First-principles data

When a surface Ru atom (bonded to H and 9 Ru; level with the adsorbate-free surface's top heavy atom) beside intact adsorbed Ti(OiPr)4 on bare Ru(0001) (coverage 0.63 per nm²) is calculated with PBEsol ΔSCF on r2SCAN+rVV10 geometries (remark: its lab check passed, but had no case like this), the Ru 3d5/2 core-level binding energy relative to EF (calibrated against one experimental peak) is 279.66 eV and the Ru 3d5/2 BE shift from the substrate signal is -0.33 eV.
When a Ru atom (in O3Ru; bonded to 3 O, and to Si and 2 Co of the surface) of reacted RuO4 (split into O3Ru (on Co and Si) and O (on Co and Si)) on bare CoSi2(111), ending in a Si-Co-Si trilayer (coverage 0.91 per nm²) is calculated with RPBE ΔSCF on r2SCAN+rVV10 geometries (remark: its lab check passed, but had no case like this; its calibration, in a metal, may not carry over; other products may be lower; less sure for a transition metal in a compound), the Ru 3d5/2 core-level binding energy relative to EF (calibrated against one experimental peak) is 279.94 eV.
We ran HSE06 ΔSCF on r2SCAN+rVV10 geometries on a Ru atom (in a molecule with no bond to the surface; bonded to 10 C) of intact adsorbed Ru(EtCp)2 on bare MgO(100) (coverage 0.71 per nm²) (remark: its lab check passed, but had no case like this; its calibration, in a metal, may not carry over; less sure for a transition metal in a compound) and found that its binding energy Eb of the ruthenium 3d5/2 level with respect to the vacuum level of the surface without adsorbates (calibrated to one measured line) is 284.84 eV.
When a Ru atom (bonded to 6 C, and to 4 Ir of the surface) of intact adsorbed RuCp2 on clean Ir(111) (at a coverage of 0.98/nm²) is calculated with RPBE ΔSCF on r2SCAN+rVV10 geometries (remark: its lab check passed, but had no case like this; partly dissociated, with a bond stretched by over 18%; its calibration, in a metal, may not carry over; at best metastable, as a reacted form is lower; less sure for a transition metal in a compound), the Ru 3d5/2 core-level binding energy relative to EF (calibrated against one experimental peak) is 279.90 eV.